Computed values

## tetragonal Ba2NiO4 [I4/mmm]
DFT-r2SCAN results
atomic volume: 14.6 Å³ per atom

## rhombohedral Sr7ZrSi6O21 [R-3]
DFT-r2SCAN results
atomic volume: 14.5 Å³ per atom

## kesterite Cu2BeSnSe4
DD-r2SCANH with spin-orbit coupling results
calculated bandgap energy: 0.97 eV

## monoclinic Sc2Ni5B4 [C2/m], (001) slab, treated as non-magnetic
DFT-r2SCAN results
remark: perhaps lowered by a distortion
surface energy: 1.78 J/m^2